{"compound": "Sr-Pt-Cu compound Sr2PtCu", "space_group": "R3m, #160", "system": "lattice parameters set to Sr2NiCu values", "method": "MACE-MPA-0 (machine-learned potential)", "remark": "without LO-TO splitting", "highest Γ-point phonon frequency [1/cm]": 213}
{"compound": "L12 FePd3", "method": "PBEsol", "remark": "without LO-TO splitting", "highest Γ-point phonon frequency [1/cm]": 226}
{"compound": "InSn3C3N", "space_group": "Pm, #6", "method": "r2SCAN", "remark": "without LO-TO splitting", "highest Γ-point phonon frequency [1/cm]": 659}
{"compound": "Cd2Zn3S2Se3", "space_group": "Imm2, #44", "system": "-2.25% [010] uniaxial strain", "method": "PBEsol", "remark": "without LO-TO splitting", "highest Γ-point phonon frequency [1/cm]": 303}
{"compound": "Ba2FeSbO6", "space_group": "Fm-3m, #225", "method": "PET-OMat-S (machine-learned potential)", "remark": "not the ground state; without LO-TO splitting", "highest Γ-point phonon frequency [1/cm]": 678}
{"compound": "Mg-Zr compound MgZr3", "space_group": "I4/mmm, #139", "system": "under biaxial strain of +1.5% in the (001) plane", "method": "LDA", "remark": "without LO-TO splitting", "highest Γ-point phonon frequency [1/cm]": 268}
{"compound": "InAl2P2As", "space_group": "I-4m2, #119", "system": "-1.2% [110] uniaxial strain", "method": "r2SCAN", "remark": "without LO-TO splitting", "highest Γ-point phonon frequency [1/cm]": 432}
{"compound": "CdAl4P4Se", "space_group": "R3m, #160", "method": "PBEsol", "remark": "without LO-TO splitting", "highest Γ-point phonon frequency [1/cm]": 449}
{"compound": "PtCu3Al4", "space_group": "P4/mmm", "method": "HSE06", "remark": "without LO-TO splitting", "highest Γ-point phonon frequency [1/cm]": 367}
{"compound": "Ag2Bi2S3Se", "space_group": "C2, #5", "system": "lattice parameters set to Ag2Tl2S3Se values", "method": "PBEsol", "remark": "without LO-TO splitting", "highest Γ-point phonon frequency [1/cm]": 300}
{"compound": "Ti2V3", "space_group": "Fmmm", "method": "PBEsol", "remark": "without LO-TO splitting", "highest Γ-point phonon frequency [1/cm]": 244}
{"compound": "Cs2Ca2SbBi", "space_group": "P4mm", "method": "HISS+SOC", "remark": "without LO-TO splitting", "highest Γ-point phonon frequency [1/cm]": 189}
{"compound": "Zr2VAl3", "space_group": "R-3m", "system": "+1.2% uniaxial strain along [0001]", "method": "PBEsol", "remark": "without LO-TO splitting", "highest Γ-point phonon frequency [1/cm]": 468}
{"compound": "BeCdGe2As4", "space_group": "I-4, #82", "system": "+2% strain along the [001] axis, no transverse cell relaxation", "method": "PBEsol", "remark": "without LO-TO splitting", "highest Γ-point phonon frequency [1/cm]": 469}
{"compound": "barium nitride Ba2N", "space_group": "P4/nmm, #129", "method": "PET-MAD-S 1.6 (machine-learned potential)", "remark": "without LO-TO splitting", "highest Γ-point phonon frequency [1/cm]": 507}
{"compound": "Rb3YI6", "space_group": "R-3", "method": "HSE03", "remark": "without LO-TO splitting", "highest Γ-point phonon frequency [1/cm]": 154}